Computed values

Within r2SCAN meta-GGA, tetragonal Al1 Co1 V8 (P4/mmm) is found to have a compression modulus of 145 GPa.
Within r²SCAN+rVV10, the (001) surface of Cs6Pb5GaBr18 (P-1) is found to have a surface formation energy of 0.24 J m⁻².
Within HSEsol, Ba3PtO4 (C2/m) is found to have a calculated energy gap of 1.45 eV.
Within r²SCAN+rVV10, orthorhombic Ga8 Ge1 (Fmmm) is found to have a volume of 17.9 Å^3/atom.
Within HSE06 hybrid DFT, AcGaO3 (Pm-3m) is found to have a calculated minimum direct band gap of 5.04 eV.
rhombohedral Cs2 Ge1 La2 S2 (R3̄m) was studied in optB86b-vdW, where its mass density equals 4.23 g/cm^3 and its total density of states (TDOS) at EF equals 0.559 per eV per atom.
Within HSE06 hybrid DFT, orthorhombic As1 Cu1 Rh1 (Pnma) is found to have a volume of 14.7 Å^3/atom.
monoclinic Ag2 Cs1 Cu1 Na2 Sb2 (C2/m) was studied in r²SCAN+rVV10, where its ΔHf equals -0.33 eV atom⁻¹.
Within r2SCAN meta-GGA, monoclinic dimolybdenum nitride (C2/m) is found to have a ΔHf of -0.35 eV atom⁻¹. Measurements on Mo2N (phase not stated) find a formation enthalpy of -19.5 kcal/mol (298 K).
Within r²SCAN+U, triclinic Mn2 O20 Ta6 Zn3 (P1) is found to have a mass density of 7.68 g/cm^3 and an energy above the convex hull of competing phases of 52 meV/atom.
Within r²SCAN+rVV10, trigonal O24 S2 Se4 Sn3 (P3̄) is found to have a compression modulus of 38 GPa.
trigonal S12 Ta7 (P3̄1m) was studied in r²SCAN+rVV10, where its volume equals 18.4 Å^3/atom.
Ta4FeCo3Ge4 (P-43m) was studied in r2SCAN meta-GGA, where its magnetization M equals 0.08 Bohr magnetons per atom.
Within r2SCAN meta-GGA, a neutral vacant O site in rhombohedral As1 Li1 O4 Zn1 (R3) is found to have a vacancy-induced change in total magnetic moment of 0.00 μ_B.
rhombohedral F12 Mo2 Zn1 (R3̄) was studied in r²SCAN+U+rVV10 (remark: the magnetic order is undecided), where its magnetization M equals 0.13 Bohr magnetons per atom.
Within HSE06 hybrid DFT, CaAs2O4 (P42/mbc) is found to have a calculated energy gap of 3.67 eV.